| formula | space group | theory | remark | mixing enthalpy with respect to P-3 SrMg2Sb2O8 and P-3 SrZn2Sb2O8 [meV/atom] |
|---|---|---|---|---|
| SrMgZnSb2O8 | P3 | optB88-vdW | doubtful: it includes the strain energy of another functional's geometry | 0.335 |